DFT results

crystal	functional	freeze-out temperature [K]
Si with 3.5×10¹³ cm⁻³ Ga at +0.42% strain	effective-mass theory with HSE06 parameters and dopant level, in ionisation statistics	57.5